- La₂Pt₂Zn (P4/mbm): DFT (r2SCAN) hyperbolic bandwidth 0.00 eV, average interband ε₂ between 800 and 2500 nm 34
- Sr₂Rh₃CuBi₄ (P4̄m2): r2SCAN+rVV10 hyperbolic bandwidth 0.00 eV, average interband ε₂ between 800 and 2500 nm 29